{"compound": "Pd₅Au", "space_group": "C2/m", "system": "(100)-oriented surface, slab thickness = 6.8 Å", "method": "HSE12", "calculated electronic band gap [eV]": 0.00}